r²SCAN predicts that the neutral V_O defect (6-fold site) in NiMg6O8 [Fm-3m, cubic] (supercell size: 60 atoms) has a mean outward shift of the defect site's first shell of neighbours of 0.154 Å and a largest shift of a host atom of 0.154 Å.

r²SCAN predicts that the neutral V_Ta defect (site 1 of 3) in AlCrTa6C4 [P-6m2, hexagonal] (supercell size: 48 atoms) has a mean outward shift of the defect site's first shell of neighbours of 0.001 Å and a largest shift of a host atom of 0.104 Å.

r²SCAN predicts that the neutral V_As defect (site 1 of 4) in Ga7P3As4 [Imm2, orthorhombic] (supercell size: 28 atoms) has a mean outward shift of the defect site's first shell of neighbours of -0.176 Å and a largest shift of a host atom of 0.901 Å.

r²SCAN predicts that the neutral V_Cd defect (site 2 of 5) in Hg2Cd5Se7 [P1, triclinic] (supercell size: 28 atoms) has a mean outward shift of the defect site's first shell of neighbours of -0.188 Å and a largest shift of a host atom of 0.242 Å.

r²SCAN gives the neutral V_As defect in InTa4C2As [P-6m2, hexagonal] (supercell size: 32 atoms) a mean outward shift of the defect site's first shell of neighbours of -0.015 Å and a largest shift of a host atom of 0.065 Å.

GGA-PBEsol gives the neutral V_Hf defect (next to 4 Fe and 4 Mn) in Fe3MnHf4 [P4/mmm, tetragonal] (supercell size: 32 atoms) a mean outward shift of the defect site's first shell of neighbours of 0.018 Å and a largest shift of a host atom of 0.201 Å.

r²SCAN+rVV10 gives the neutral V_Sn defect (site 1 of 3) in Sn3PbS4 [Pm, monoclinic] (supercell size: 32 atoms) a mean outward shift of the defect site's first shell of neighbours of 0.097 Å and a largest shift of a host atom of 0.279 Å.

r²SCAN+D3(BJ) gives the neutral Ga_In defect (next to 1 In and 3 Se) in GaIn2Se3 [C2/m, monoclinic] (supercell size: 36 atoms) a mean outward shift of the defect site's first shell of neighbours of -0.145 Å and a largest shift of a host atom of 0.203 Å.

r²SCAN+D3(BJ) gives a neutral Se vacancy (site 6 of 7) in Ga7AlTeSe7 [P3m1] (48-atom cell) a mean outward shift of the defect site's first shell of neighbours of -0.380 Å and a largest shift of a host atom of 0.380 Å.

r²SCAN gives the neutral Ga_Ir defect in Ga2PtIrBa [P4/nmm, tetragonal] (supercell size: 30 atoms) a mean outward shift of the defect site's first shell of neighbours of 0.075 Å and a largest shift of a host atom of 0.104 Å.

r²SCAN gives the neutral V_Ta defect in PdTa3 [Pm-3n, cubic] (supercell size: 32 atoms) a mean outward shift of the defect site's first shell of neighbours of -0.019 Å and a largest shift of a host atom of 0.135 Å.

r²SCAN predicts that the neutral Zr_Hf defect in SnZrHfN [P-6m2, hexagonal] (supercell size: 32 atoms) has a mean outward shift of the defect site's first shell of neighbours of 0.045 Å and a largest shift of a host atom of 0.045 Å.